orthorhombic La2ScAl3O9 (Cmmm), at a pressure of 8 GPa; MACE-MPA-0+D3(BJ) (machine-learned potential); volume per atom: 10.0 Å3/atom